Relaxed structures from a DFT study of K on In's site in InAl3P4 (P-43m)

They can include metastable forms and reference structures, such as a clean host or a free molecule. Learned potentials proposed many of the starting structures, and made any amorphous part.

A periodic cell (Al36In11KP48, charge -1, atomic moments summing to 0.5 μB), relaxed in r2SCAN:
96
Lattice="5.5794 11.1589 5.5794 5.5794 5.5794 -11.1589 -5.5794 11.1589 -5.5794" pbc="T T T"
P 1.547 18.327 -15.142
Al 2.772 16.783 -13.93
Al 2.789 22.304 -13.938
P 4.112 12.608 -12.622
P 1.448 15.277 -12.62
P 4.112 23.777 -12.61
In 0.04 11.172 -11.207
In 5.574 11.152 -11.157
Al 2.781 13.947 -11.167
In -0.004 16.74 -11.172
Al 2.79 19.533 -11.162
P 4.119 9.703 -9.701
P 1.457 12.613 -9.703
P -1.459 15.279 -9.708
P 4.127 15.269 -9.713
P 1.461 18.188 -9.706
P 4.131 20.862 -9.708
P 7.022 23.775 -9.698
Al 2.789 11.149 -8.377
Al -0.015 13.93 -8.378
Al 5.587 13.945 -8.368
Al 2.793 16.719 -8.384
Al -0.001 19.516 -8.375
Al 5.596 19.524 -8.384
Al 2.793 22.311 -8.369
Al 5.524 25.128 -8.377
Al 5.588 8.384 -8.35
Al 8.378 16.773 -8.346
P 1.463 15.249 -7.059
P 4.136 18.177 -7.063
P 9.641 18.246 -7.081
P 4.11 7.038 -7.037
P 1.452 9.7 -7.033
P 7.02 9.732 -6.997
P -1.48 12.612 -7.025
P 4.119 12.609 -7.046
P 7.047 15.269 -7.04
P 1.457 20.849 -7.043
P 7.045 20.857 -7.049
P 4.117 23.759 -7.025
In 0.035 5.553 -5.573
Al -2.703 8.266 -5.557
Al 2.783 8.354 -5.58
In -0.006 11.156 -5.581
In 5.564 11.17 -5.556
Al 2.793 13.929 -5.584
In 0.007 16.716 -5.631
In 5.598 16.731 -5.59
Al 2.814 19.514 -5.614
Al 8.39 19.51 -5.604
Al 2.785 25.091 -5.577
Al -2.808 13.961 -5.523
Al 8.376 13.967 -5.528
P 1.49 18.14 -4.186
P 4.192 20.842 -4.189
P 1.452 7.036 -4.112
P -1.473 9.712 -4.121
P 4.115 9.686 -4.123
P 1.455 12.61 -4.118
P 7.025 12.598 -4.113
P 9.662 15.249 -4.087
P -1.424 15.309 -4.133
P 4.14 15.259 -4.141
P 7.057 18.177 -4.131
Al -0.033 19.427 -2.886
Al 2.877 22.324 -2.891
Al 2.774 5.56 -2.786
Al -0.014 8.366 -2.789
Al 2.788 11.143 -2.79
Al -0.005 13.948 -2.789
Al 5.589 13.935 -2.782
Al 2.81 16.701 -2.806
Al 8.39 16.698 -2.802
Al 5.616 19.508 -2.812
P 1.849 20.441 -1.864
P 1.447 4.112 -1.451
P 4.113 7.031 -1.469
P 1.45 9.693 -1.46
P 4.116 12.607 -1.459
P 1.464 15.274 -1.462
P 4.183 18.142 -1.487
P -1.437 12.613 -1.436
P 7.037 15.266 -1.447
K 0.39 22.108 -0.243
Al 2.783 8.36 -0.001
In 5.581 11.147 -0.007
In 0.005 11.156 0.003
Al 2.793 13.943 0.006
In 0.005 16.736 -0.012
P 1.455 12.602 1.441
P 4.131 15.294 1.435
P 1.461 7.025 1.46
P 4.116 9.7 1.452
P 7.02 12.608 1.463
Al 5.524 13.938 2.814
Al 2.788 16.726 2.776

A periodic cell (Al36In11KP48, charge +1, atomic moments summing to 0.5 μB), relaxed in r2SCAN:
96
Lattice="5.5794 11.1589 5.5794 5.5794 5.5794 -11.1589 -5.5794 11.1589 -5.5794" pbc="T T T"
P 1.663 18.443 -15.041
P 1.455 15.25 -12.643
P 3.999 23.7 -12.58
In 0.159 11.207 -11.258
Al 2.806 13.952 -11.176
In 0.017 16.724 -11.189
Al 2.786 19.514 -11.174
P 4.109 9.703 -9.751
P 1.489 12.651 -9.681
P -1.446 15.272 -9.723
P 4.134 15.281 -9.719
P 1.464 18.176 -9.717
P 4.127 20.849 -9.733
Al 0.131 8.323 -8.42
Al 8.285 11.129 -8.381
Al 2.812 11.154 -8.388
Al -0.031 13.935 -8.368
Al 5.59 13.958 -8.373
Al 2.801 16.73 -8.39
Al 0.036 19.539 -8.397
Al 5.594 19.533 -8.393
Al 2.815 22.313 -8.388
Al 5.542 25.124 -8.444
Al 5.489 8.405 -8.337
Al 8.386 16.811 -8.321
P 4.103 6.995 -7.05
P -1.521 12.522 -7.082
P 4.128 12.62 -7.053
P 7.058 15.275 -7.055
P 4.144 18.169 -7.063
P 7.108 20.828 -7.091
P 4.175 23.745 -7.065
P 1.497 9.693 -7.047
P 6.994 9.691 -7.02
P 1.459 15.306 -6.998
P 1.484 20.856 -7.046
K -4.721 10.882 -5.853
Al 8.456 19.448 -5.666
In 0.154 5.479 -5.555
Al 2.815 8.35 -5.587
In 0.01 11.133 -5.621
In 5.578 11.19 -5.564
Al 2.805 13.93 -5.578
Al -2.752 13.99 -5.633
In -0.079 16.747 -5.611
In 5.623 16.733 -5.597
Al 2.914 19.59 -5.642
Al 2.832 25.054 -5.608
Al 8.38 14.007 -5.519
P -1.527 9.664 -4.258
P 4.35 20.847 -4.255
P 1.453 12.591 -4.153
P 4.156 15.265 -4.155
P 9.808 15.324 -4.221
P 7.124 18.152 -4.167
P 1.49 7.04 -4.11
P 4.138 9.695 -4.135
P 7.049 12.612 -4.117
P -1.428 15.3 -4.096
P 1.705 18.499 -3.824
Al 2.899 22.211 -3.052
Al -0.055 8.349 -2.855
Al 8.451 16.65 -2.869
Al -0.403 19.485 -2.862
Al 2.807 5.561 -2.797
Al -2.752 11.102 -2.77
Al 2.785 11.136 -2.812
Al 0.039 13.925 -2.795
Al 5.596 13.927 -2.787
Al 2.911 16.674 -2.736
P 1.739 20.114 -2.215
P 1.457 4.109 -1.49
P -1.475 7.022 -1.495
P 4.125 7.087 -1.469
P 1.384 9.705 -1.526
P -1.439 12.611 -1.472
P 4.112 12.599 -1.483
P 7.109 15.223 -1.492
P 1.48 15.272 -1.469
P 4.343 18.069 -1.485
Al 2.696 8.38 -0.061
Al 2.889 19.272 -0.123
In -0.007 5.568 -0.042
In 0.018 11.166 0.008
In 5.586 11.151 -0.038
Al 2.812 13.934 -0.003
In 0.005 16.722 -0.031
P 1.431 7.027 1.424
P 3.995 9.762 1.351
P 1.464 12.623 1.446
P 7.048 12.577 1.431
P 4.181 15.259 1.417
P 1.465 18.174 1.409
Al 2.822 16.702 2.726
Al 5.541 13.876 2.806
P 4.232 12.518 4.163

A periodic cell (Al18In5KP24, charge +3, atomic moments summing to 0.5 μB), relaxed in r2SCAN with forces of up to 0.13 eV/Å left:
48
Lattice="-5.5794 -5.5794 5.5794 -5.5794 5.5794 5.5794 -5.5794 0 -11.1589" pbc="T T T"
Al -8.351 -0.03 -8.309
P -9.68 -1.505 -7.024
P -6.982 1.31 -6.937
In -5.341 0.01 -5.587
Al -8.391 2.609 -5.628
Al -8.254 -2.624 -5.513
P -6.825 -1.382 -4.163
P -9.744 1.441 -4.108
P -9.417 -3.482 -3.477
Al -8.281 -0.01 -2.908
Al -11.525 -2.796 -2.8
Al -11.244 2.817 -2.844
Al -5.642 2.794 -2.845
Al -2.821 0.039 -2.731
P -9.443 -1.834 -1.823
P -12.713 1.409 -1.478
P -7.054 1.449 -1.474
P -9.692 4.093 -1.549
P -4.119 -1.472 -1.444
In -5.75 -0.156 -0.094
Al -8.428 2.763 -0.065
Al -8.225 -2.882 0.019
In -11.249 -0.009 -0.031
K -15.781 -0.017 0.074
P -12.736 -1.45 1.371
P -1.531 -1.404 1.396
P -9.684 1.36 1.38
P -7.213 4.169 1.392
P -9.656 -4.053 1.482
P -7.024 -1.488 1.563
P -4 1.842 1.9
Al -8.452 -0.077 2.82
Al -11.111 2.741 2.769
Al -6.064 2.757 2.795
Al -5.62 -2.892 2.927
Al -13.848 0.056 2.944
P -3.953 3.488 3.523
P -9.762 -1.544 4.118
P -12.422 1.392 4.207
P -7.217 1.365 4.212
P -7.067 -4.24 4.282
In -5.504 0.035 5.493
Al -8.376 -2.781 5.581
Al -8.46 2.779 5.65
In -11.088 -0.115 5.665
P -7.009 -1.381 6.889
P -9.773 1.432 7.105
Al -8.379 -0.066 8.217

A periodic cell (Al18In5KP24, charge +3, net moment 1 μB), relaxed in HSE06:
48
Lattice="-5.5794 -5.5794 5.5794 -5.5794 5.5794 5.5794 -5.5794 0 -11.1589" pbc="T T T"
Al -8.447 -0.128 -8.164
P -6.97 1.418 -7.04
Al -8.42 -2.736 -5.659
In -5.61 -0.178 -5.693
Al -8.328 2.825 -5.658
P -9.544 1.382 -4.216
P -9.605 -4.103 -4.142
P -6.985 -1.522 -4.136
P -12.829 3.449 -3.458
Al -11.193 -2.814 -2.878
Al -2.787 -0.432 -2.848
Al -8.269 -0.026 -2.839
Al -10.702 2.769 -2.79
P -12.789 1.794 -1.881
P -9.697 -1.468 -1.572
P -7.08 -4.069 -1.488
P -6.947 1.454 -1.549
P -9.465 4.17 -1.399
P -4.106 -1.585 -1.325
P -15.312 -1.356 -1.29
Al -8.302 -2.675 -0.029
In -10.991 -0.031 -0.014
In -5.474 0.098 -0.049
Al -8.226 2.702 -0.016
K -0.904 0.033 0.132
P -7.016 -1.268 1.345
P -12.555 -1.42 1.351
P -9.678 1.506 1.411
P -6.883 3.947 1.43
P -3.984 1.394 1.494
P -9.283 -3.922 1.825
Al -5.707 -2.718 2.641
Al -13.851 0.015 2.718
Al -11.119 -2.674 2.803
Al -8.341 0.074 2.784
Al -11.123 2.751 2.814
Al -5.408 2.782 2.901
P -7.709 -3.873 3.464
P -9.78 -1.272 4.122
P -7.003 1.493 4.145
P -4.352 -1.488 4.198
Al -8.543 -2.693 5.509
In -11.31 0.039 5.571
In -5.669 0.04 5.663
Al -8.427 2.55 5.694
P -7.109 -1.497 6.997
P -9.875 1.359 7.078
Al -8.503 -0.087 8.352

A periodic cell (Al18In5KP24, charge +2, net moment 4 μB), relaxed in HSE06:
48
Lattice="-5.5794 -5.5794 5.5794 -5.5794 5.5794 5.5794 -5.5794 0 -11.1589" pbc="T T T"
P -9.721 -1.46 -7.016
P -7.012 1.435 -7.042
Al -8.297 -2.726 -5.608
In -5.551 -0.006 -5.589
Al -8.311 2.736 -5.534
P -7.005 -1.426 -4.116
P -9.699 1.443 -4.127
P -9.467 -3.893 -3.893
P -12.84 3.883 -3.896
Al -2.851 -0.038 -2.854
Al -13.891 0.036 -2.84
Al -8.358 0.009 -2.79
Al -5.582 2.787 -2.788
Al -11.184 -2.723 -2.731
Al -11.105 2.732 -2.735
P -4.132 -1.457 -1.462
P -7.04 1.468 -1.469
P -9.69 4.118 -1.45
P -7.021 -4.1 -1.442
P -9.686 -1.427 -1.44
P -12.601 1.43 -1.427
Al -8.368 -2.783 -0.002
In -11.131 -0.002 0.038
In -5.598 0.002 -0.048
Al -8.365 2.776 -0.002
P -9.717 -4.103 1.435
P -7.046 -1.424 1.43
P -4.134 1.43 1.425
P -7.04 4.123 1.444
P -12.602 -1.455 1.456
P -9.694 1.47 1.461
Al -5.555 -2.724 2.724
Al -5.633 2.732 2.731
Al -13.884 -0.038 2.847
Al -8.377 0.009 2.782
Al -2.846 0.034 2.836
Al -11.153 2.787 2.78
P -7.272 -3.891 3.888
P -3.896 3.882 3.891
P -9.728 -1.428 4.108
P -7.04 1.443 4.124
Al -8.427 2.735 5.531
K -5.58 -5.575 5.574
Al -8.438 -2.725 5.605
In -11.182 -0.005 5.574
In -5.577 0.02 5.574
P -7.015 -1.455 7.01
P -9.728 1.433 7.037

A periodic cell (Al18In5KP24, charge +1, net moment 1 μB), relaxed in HSE06:
48
Lattice="-5.5794 -5.5794 5.5794 -5.5794 5.5794 5.5794 -5.5794 0 -11.1589" pbc="T T T"
P -9.7 -1.46 -7.033
P -7.049 1.401 -7.041
Al -8.3 -2.724 -5.592
In -5.555 -0.007 -5.594
Al -8.332 2.698 -5.517
P -7.011 -1.421 -4.101
P -9.738 1.446 -4.097
P -9.451 -3.865 -3.82
Al -13.874 0.006 -2.856
Al -5.591 -2.797 -2.769
Al -2.873 -0.064 -2.82
Al -8.389 0.008 -2.78
Al -11.228 2.829 -2.834
Al -5.604 2.784 -2.777
Al -11.214 -2.744 -2.702
P -7.059 1.46 -1.454
P -7.041 -4.115 -1.418
P -4.129 -1.5 -1.429
P -9.712 -1.428 -1.418
P -12.613 1.438 -1.441
P -9.728 4.08 -1.448
K -16.368 0.301 -0.341
Al -8.385 -2.783 0.019
In -11.165 0.017 0.038
In -5.587 -0.004 -0.047
Al -8.392 2.771 0.012
P -7.052 -1.419 1.44
P -9.728 -4.115 1.455
P -12.626 -1.459 1.463
P -4.135 1.401 1.456
P -9.715 1.459 1.486
P -7.056 4.113 1.458
Al -5.562 -2.727 2.73
Al -2.745 -0.082 2.729
Al -5.659 2.695 2.744
Al -8.389 0.003 2.81
Al -13.916 -0.062 2.878
P -3.859 3.795 3.845
P -7.324 -3.88 3.88
P -9.753 -1.432 4.129
P -7.075 1.445 4.156
In -5.555 0.017 5.548
Al -8.464 -2.748 5.625
In -11.18 0.008 5.612
Al -8.325 2.83 5.651
P -6.95 4.195 6.95
P -6.997 -1.471 6.99
P -9.709 1.44 7.047

A periodic cell (Al18In5KP24), relaxed in HSE06:
48
Lattice="-5.5794 -5.5794 5.5794 -5.5794 5.5794 5.5794 -5.5794 0 -11.1589" pbc="T T T"
P -7.071 1.439 -7.046
K -11.124 -4.989 -5.608
Al -8.281 -2.712 -5.604
In -5.57 0.034 -5.629
Al -8.42 2.812 -5.623
P -6.998 -1.388 -4.115
P -9.718 1.481 -4.127
P -9.373 -3.798 -3.766
Al -2.868 -0.057 -2.856
Al -5.584 -2.768 -2.778
Al -13.976 -0.058 -2.756
Al -8.391 0.04 -2.803
Al -11.218 2.814 -2.828
Al -11.216 -2.715 -2.699
P -12.62 1.441 -1.455
P -7.051 1.481 -1.47
P -9.722 4.102 -1.455
P -7.031 -4.095 -1.423
P -4.124 -1.473 -1.439
P -9.716 -1.388 -1.42
Al -8.38 -2.75 0.003
In -11.183 0.044 0.045
In -5.568 0.04 -0.048
Al -8.381 2.793 0.003
P -9.727 -4.094 1.428
P -12.632 -1.462 1.442
P -7.041 -1.386 1.42
P -1.436 -1.434 1.434
P -4.139 1.435 1.461
P -9.709 1.482 1.48
P -7.04 4.108 1.457
Al -5.551 -2.712 2.704
Al -2.775 -0.064 2.749
Al -11.18 -2.77 2.782
Al -8.37 0.037 2.807
Al -5.553 2.805 2.82
Al -13.895 -0.056 2.864
P -7.385 -3.809 3.785
P -9.757 -1.396 4.118
P -7.049 1.483 4.131
P -4.135 4.111 4.115
P -4.15 -1.444 4.151
Al -8.475 -2.72 5.614
In -11.183 0.031 5.627
In -5.59 0.038 5.576
Al -8.333 2.818 5.637
P -7.026 -1.446 7.008
P -9.693 1.442 7.05

A periodic cell (Al18In5KP24, charge -1, net moment 1 μB), relaxed in HSE06 with forces of up to 0.10 eV/Å left:
48
Lattice="-5.5794 -5.5794 5.5794 -5.5794 5.5794 5.5794 -5.5794 0 -11.1589" pbc="T T T"
P -7.047 1.399 -7.049
Al -8.338 -2.703 -5.584
In -5.537 0.012 -5.607
Al -8.379 2.721 -5.603
P -7.009 -1.391 -4.123
P -9.752 1.459 -4.12
P -9.429 -3.774 -3.78
Al -5.6 -2.774 -2.777
Al -8.407 0.018 -2.791
Al -2.782 0.048 -2.761
Al -11.268 2.798 -2.817
Al -5.607 2.802 -2.798
Al -11.234 -2.724 -2.733
P -4.114 -1.476 -1.481
P -7.055 1.459 -1.47
P -9.728 4.083 -1.478
P -7.024 -4.109 -1.397
P -9.743 -1.404 -1.41
P -12.655 1.426 -1.425
In -5.58 -0.026 -0.059
Al -8.396 -2.763 0.02
K -16.195 0.041 0.029
Al -8.391 2.782 -0.006
In -11.192 0.026 0.053
P -7.043 -1.423 1.431
P -4.141 1.412 1.391
P -9.725 -4.112 1.452
P -12.673 -1.458 1.45
P -9.723 1.472 1.479
P -7.085 4.119 1.455
Al -2.795 -0.06 2.723
Al -5.635 2.712 2.715
Al -5.664 -2.807 2.809
Al -8.394 -0.01 2.792
Al -13.927 0.005 2.869
P -3.914 3.822 3.817
P -7.055 -4.128 4.117
P -4.148 -1.458 4.103
P -9.748 -1.442 4.127
P -7.08 1.451 4.121
Al -8.373 -2.828 5.515
In -5.582 0.004 5.537
In -11.168 -0.015 5.623
Al -8.376 2.802 5.621
P -7.035 -1.451 6.973
P -9.743 1.456 7.05
P -7.059 4.109 7.011
Al -8.363 -0.015 8.307

A periodic cell (Al18In5KP24, charge -2), relaxed in HSE06 with forces of up to 0.11 eV/Å left:
48
Lattice="-5.5794 -5.5794 5.5794 -5.5794 5.5794 5.5794 -5.5794 0 -11.1589" pbc="T T T"
P -7.015 1.417 -7.07
P -9.722 -1.455 -7.013
K -11.145 -5.504 -5.579
In -5.546 0.002 -5.639
Al -8.36 2.755 -5.631
Al -8.349 -2.768 -5.546
P -6.982 -1.406 -4.14
P -9.699 1.456 -4.125
P -12.739 3.963 -3.995
P -9.518 -3.933 -3.934
Al -11.132 -2.764 -2.774
Al -5.585 -2.775 -2.778
Al -13.937 -0.051 -2.785
Al -8.372 -0.001 -2.801
Al -2.802 0.039 -2.814
Al -11.204 2.748 -2.776
P -4.088 -1.48 -1.474
P -7.036 1.47 -1.485
P -9.686 4.092 -1.482
P -7.013 -4.115 -1.409
P -9.72 -1.399 -1.413
P -12.617 1.412 -1.403
In -5.555 0.002 -0.075
Al -8.368 -2.756 -0.001
Al -8.369 2.785 -0.004
In -11.174 0.003 0.065
P -9.723 -4.115 1.407
P -7.012 -1.396 1.404
P -4.118 1.415 1.399
P -12.645 -1.474 1.467
P -9.7 1.472 1.481
P -7.054 4.094 1.474
Al -11.155 -2.776 2.771
Al -5.607 -2.765 2.769
Al -2.801 -0.054 2.775
Al -13.933 0.038 2.811
Al -8.364 -0.002 2.793
Al -5.536 2.751 2.767
P -7.208 -3.944 3.938
P -3.993 3.959 3.983
P -9.752 -1.411 4.131
P -7.04 1.458 4.116
Al -8.386 -2.771 5.539
In -11.188 -0.002 5.628
In -5.58 0.002 5.575
Al -8.377 2.753 5.626
P -7.016 -1.457 7.008
P -9.727 1.417 7.061

A periodic cell (Al18In5KP24, charge -1, net moment 1 μB), relaxed in HSE06:
48
Lattice="-5.5794 -5.5794 5.5794 -5.5794 5.5794 5.5794 -5.5794 0 -11.1589" pbc="T T T"
Al -8.325 -0.082 -8.358
P -9.622 4.026 -7.068
P -9.691 -1.471 -6.982
P -7.008 1.421 -7.044
In -11.139 -0.003 -5.563
In -5.559 -0.027 -5.627
Al -8.36 2.759 -5.602
Al -8.339 -2.823 -5.511
P -12.565 -1.474 -4.122
P -6.981 -1.436 -4.117
P -9.681 1.438 -4.107
P -9.599 -4.068 -4.019
P -12.637 4.015 -4.033
Al -2.856 -0.054 -2.87
Al -11.094 -2.818 -2.771
Al -8.356 -0.015 -2.789
Al -11.169 2.749 -2.768
Al -5.588 2.794 -2.797
Al -13.92 -0.077 -2.737
P -7.023 1.452 -1.46
P -9.669 4.087 -1.455
P -7.013 -4.125 -1.425
P -4.08 -1.499 -1.432
P -9.704 -1.422 -1.421
P -12.597 1.413 -1.406
In -5.541 0.006 -0.052
Al -8.36 -2.772 -0.016
Al -8.355 2.775 0.012
In -11.161 -0.014 0.054
P -9.722 -4.111 1.414
P -7.02 -1.409 1.419
P -4.095 1.392 1.446
P -12.627 -1.478 1.473
P -9.69 1.456 1.478
P -7.006 4.079 1.481
Al -5.51 -2.711 2.718
Al -13.943 0.014 2.8
Al -8.35 0.017 2.806
Al -11.146 2.786 2.808
Al -5.497 2.755 2.822
P -7.415 -3.74 3.729
P -9.741 -1.414 4.124
P -7.014 1.447 4.137
K -5.829 -5.303 5.341
Al -8.44 -2.711 5.63
In -11.184 0.011 5.622
Al -8.322 2.753 5.66
P -9.691 1.393 7.067

A periodic cell (Al18In5KP24, charge +1, net moment 3 μB), relaxed in HSE06:
48
Lattice="-5.5794 -5.5794 5.5794 -5.5794 5.5794 5.5794 -5.5794 0 -11.1589" pbc="T T T"
P -9.701 -1.469 -7.031
P -7.051 1.399 -7.036
Al -8.302 -2.73 -5.588
In -5.561 -0.013 -5.592
Al -8.337 2.693 -5.512
P -12.544 4.173 -4.192
P -7.012 -1.427 -4.094
P -9.737 1.434 -4.093
P -9.451 -3.873 -3.818
Al -5.593 -2.805 -2.765
Al -2.88 -0.068 -2.823
Al -13.88 -0.002 -2.847
Al -8.39 0.001 -2.773
Al -11.22 2.818 -2.826
Al -5.605 2.781 -2.775
Al -11.216 -2.749 -2.702
P -7.06 1.457 -1.452
P -7.041 -4.122 -1.411
P -4.134 -1.502 -1.428
P -9.718 -1.435 -1.415
P -12.618 1.436 -1.44
P -9.726 4.079 -1.445
K -16.408 0.303 -0.324
Al -8.388 -2.787 0.019
In -11.169 0.014 0.04
In -5.592 -0.007 -0.045
Al -8.394 2.765 0.015
P -7.058 -1.421 1.441
P -9.734 -4.119 1.453
P -12.626 -1.465 1.464
P -4.142 1.398 1.458
P -9.718 1.454 1.488
P -7.058 4.109 1.46
Al -5.568 -2.729 2.731
Al -2.752 -0.081 2.736
Al -8.395 -0.002 2.813
Al -5.662 2.69 2.751
Al -13.913 -0.065 2.88
P -7.337 -3.879 3.872
P -3.872 3.796 3.86
P -9.756 -1.437 4.135
P -7.078 1.437 4.158
Al -8.468 -2.753 5.628
In -11.18 0.005 5.618
In -5.557 0.009 5.55
Al -8.334 2.82 5.649
P -7.001 -1.474 6.992
P -9.71 1.436 7.057

A periodic cell (Al18In5KP24, charge +3, net moment 1 μB), relaxed in DD-RSH-CAM:
48
Lattice="-5.5794 -5.5794 5.5794 -5.5794 5.5794 5.5794 -5.5794 0 -11.1589" pbc="T T T"
Al -8.443 -0.13 -8.159
P -6.969 1.42 -7.036
Al -8.422 -2.738 -5.656
In -5.59 -0.16 -5.671
Al -8.323 2.827 -5.653
P -9.614 -4.115 -4.151
P -9.539 1.384 -4.21
P -6.984 -1.524 -4.137
P -12.824 3.448 -3.456
Al -11.191 -2.819 -2.881
Al -2.785 -0.439 -2.849
Al -8.266 -0.03 -2.84
Al -10.698 2.773 -2.785
P -12.789 1.79 -1.876
P -9.697 -1.469 -1.577
P -6.947 1.455 -1.553
P -7.084 -4.066 -1.492
P -9.459 4.172 -1.396
P -4.104 -1.589 -1.327
P -15.31 -1.357 -1.287
Al -8.305 -2.673 -0.032
In -11.006 -0.009 -0.041
In -5.473 0.099 -0.047
Al -8.224 2.701 -0.017
K -0.918 0.028 0.132
P -12.552 -1.414 1.348
P -7.019 -1.27 1.347
P -9.677 1.508 1.409
P -6.881 3.943 1.43
P -3.98 1.396 1.501
P -9.287 -3.925 1.819
Al -5.709 -2.719 2.643
Al -13.854 0.015 2.715
Al -11.119 -2.671 2.799
Al -8.343 0.074 2.78
Al -11.124 2.75 2.812
Al -5.411 2.781 2.905
P -7.712 -3.88 3.463
P -9.777 -1.274 4.118
P -7.007 1.492 4.145
P -4.352 -1.491 4.198
Al -8.543 -2.694 5.509
In -11.313 0.04 5.567
In -5.668 0.041 5.668
Al -8.425 2.55 5.696
P -7.112 -1.5 7.002
P -9.876 1.361 7.079
Al -8.506 -0.085 8.35

A periodic cell (Al18In5KP24, charge +2, net moment 4 μB), relaxed in DD-RSH-CAM:
48
Lattice="-5.5794 -5.5794 5.5794 -5.5794 5.5794 5.5794 -5.5794 0 -11.1589" pbc="T T T"
P -9.717 -1.461 -7.02
P -7.016 1.44 -7.042
Al -8.3 -2.729 -5.609
In -5.551 -0.005 -5.588
Al -8.314 2.739 -5.533
P -7.009 -1.43 -4.115
P -9.697 1.444 -4.126
P -9.47 -3.896 -3.897
P -12.836 3.886 -3.9
Al -2.848 -0.039 -2.85
Al -13.894 0.037 -2.836
Al -8.359 0.008 -2.791
Al -5.582 2.787 -2.788
Al -11.184 -2.726 -2.734
Al -11.104 2.735 -2.738
P -4.131 -1.459 -1.465
P -7.042 1.47 -1.472
P -9.689 4.116 -1.452
P -7.026 -4.099 -1.447
P -9.685 -1.432 -1.445
P -12.601 1.434 -1.431
Al -8.368 -2.783 -0.002
In -11.131 -0.001 0.036
In -5.598 0.002 -0.046
Al -8.365 2.776 -0.002
P -9.712 -4.102 1.44
P -7.048 -1.428 1.435
P -4.133 1.434 1.429
P -7.042 4.122 1.445
P -12.603 -1.457 1.457
P -9.692 1.472 1.464
Al -5.553 -2.726 2.727
Al -5.634 2.735 2.734
Al -13.887 -0.039 2.844
Al -8.377 0.008 2.783
Al -2.842 0.034 2.833
Al -11.154 2.786 2.78
P -7.268 -3.895 3.891
P -3.902 3.887 3.896
P -9.723 -1.433 4.107
P -7.041 1.444 4.122
Al -8.424 2.739 5.53
K -5.582 -5.573 5.575
Al -8.435 -2.728 5.605
In -11.182 -0.004 5.573
In -5.577 0.019 5.574
P -7.019 -1.456 7.014
P -9.723 1.438 7.037

A periodic cell (Al18In5KP24, charge +1, net moment 1 μB), relaxed in DD-RSH-CAM:
48
Lattice="-5.5794 -5.5794 5.5794 -5.5794 5.5794 5.5794 -5.5794 0 -11.1589" pbc="T T T"
P -9.695 -1.461 -7.037
P -7.053 1.404 -7.042
Al -8.302 -2.726 -5.593
In -5.556 -0.006 -5.593
Al -8.335 2.701 -5.516
P -7.015 -1.424 -4.1
P -9.737 1.448 -4.094
P -9.454 -3.868 -3.823
Al -13.877 0.007 -2.852
Al -5.592 -2.797 -2.769
Al -2.869 -0.065 -2.817
Al -8.39 0.008 -2.78
Al -11.228 2.831 -2.836
Al -5.603 2.784 -2.776
Al -11.215 -2.747 -2.704
P -7.061 1.462 -1.456
P -9.727 4.077 -1.45
P -7.047 -4.114 -1.423
P -4.127 -1.503 -1.431
P -9.71 -1.433 -1.422
P -12.613 1.442 -1.444
K -16.369 0.302 -0.34
Al -8.385 -2.783 0.019
In -11.164 0.017 0.037
In -5.587 -0.004 -0.046
Al -8.392 2.771 0.012
P -7.053 -1.423 1.445
P -9.723 -4.114 1.459
P -12.626 -1.461 1.464
P -4.134 1.405 1.46
P -9.713 1.461 1.488
P -7.057 4.112 1.458
Al -5.56 -2.73 2.733
Al -2.742 -0.081 2.726
Al -5.661 2.698 2.747
Al -8.389 0.003 2.811
Al -13.92 -0.064 2.874
P -3.864 3.799 3.849
P -7.32 -3.883 3.883
P -9.748 -1.436 4.128
P -7.077 1.447 4.155
In -5.555 0.015 5.547
Al -8.462 -2.751 5.626
In -11.18 0.009 5.609
Al -8.323 2.832 5.652
P -6.944 4.201 6.944
P -7.001 -1.471 6.993
P -9.706 1.443 7.047

A periodic cell (Al18In5KP24), relaxed in DD-RSH-CAM:
48
Lattice="-5.5794 -5.5794 5.5794 -5.5794 5.5794 5.5794 -5.5794 0 -11.1589" pbc="T T T"
P -9.725 -1.444 -7.012
P -7.075 1.442 -7.047
K -11.125 -4.984 -5.606
Al -8.283 -2.714 -5.606
In -5.569 0.035 -5.627
Al -8.422 2.814 -5.623
P -7.002 -1.391 -4.114
P -9.717 1.484 -4.126
P -9.374 -3.8 -3.769
Al -2.864 -0.06 -2.853
Al -5.585 -2.769 -2.778
Al -13.979 -0.058 -2.753
Al -8.391 0.04 -2.804
Al -11.218 2.816 -2.83
Al -11.217 -2.718 -2.702
P -12.621 1.443 -1.458
P -7.054 1.482 -1.473
P -9.721 4.099 -1.456
P -7.037 -4.094 -1.428
P -4.122 -1.476 -1.44
P -9.715 -1.392 -1.425
Al -8.38 -2.75 0.003
In -11.182 0.044 0.044
In -5.569 0.04 -0.048
Al -8.381 2.792 0.003
P -9.722 -4.093 1.433
P -12.633 -1.465 1.443
P -7.042 -1.389 1.425
P -1.429 -1.428 1.427
P -4.138 1.438 1.464
P -9.707 1.484 1.482
P -7.041 4.106 1.458
Al -5.549 -2.715 2.707
Al -2.771 -0.063 2.746
Al -11.179 -2.77 2.782
Al -8.369 0.036 2.808
Al -5.553 2.807 2.822
Al -13.899 -0.058 2.861
P -7.383 -3.811 3.787
P -9.753 -1.4 4.116
P -7.05 1.486 4.13
P -4.143 4.118 4.122
Al -8.472 -2.722 5.615
In -11.183 0.033 5.624
In -5.59 0.037 5.576
Al -8.331 2.82 5.638
P -7.03 -1.446 7.011
P -9.69 1.444 7.051
